formula, system, functional, remark, transition level above valence band of amorphous In2O3 (+3/+2) [eV]
nitrogen on the oxygen site with added fluorine near the interface of a-HfO2 on a-In2O3, 0.6 Å into the amorphous In2O3 from interface 1, TASK, one site in one model; a metastable level in HSE06; the glass itself may hold the carrier; the defect moves or rebonds away from this site; includes a wider rearrangement of the stack; an unsure charge correction; its depth differs with its charge; the same calculation in HSE06 missed its lab check, 1.54